monoclinic HfO2 (space group P21/c), interstitial H next to interstitial N
functional: PBE0
remark: the host may rearrange around H_i–N_i(-4); H_i–N_i(-4) may not be converged; H_i–N_i can rearrange into a lower defect; N_i(-3) can rearrange into a lower defect; the host may rearrange around N_i(-3); N_i can rearrange into a lower defect
E_bind for H_{i}′ + N_{i}′′′ → (H_{i}–N_{i})′′′′ (positive if bound): -0.30 eV